Computed values

SiMe2(NMe2)2 adsorbed on a free monolayer of MoS2, with one top S in 16 missing, coverage 0.72 per nm², intact | r2SCAN+rVV10 | closest-contact distance between adsorbate H and surface S atoms not bonded to each other: 2.81 Å | largest Si-N bond length change upon adsorption: 0.032 Å | largest C-N bond length change upon adsorption: 0.010 Å